- Ho-substituted polar orthorhombic ZrO$_{2}$ with Ho on 12.5% of cation sites and 3.12% of the O sites vacant to compensate it, relaxed lattice parameters and positions (zero stress), one Zr$_{28}$Ho$_{4}$O$_{62}$ SQS, no configurational averaging: r²SCAN+rVV10 (remark: a more distorted form of the stress-free polar phase is lower) mean q$_{B}$(Ho) 2.21 e, mean q$_{B}$(Zr) 2.68 e, mean q$_{B}$(O) -1.35 e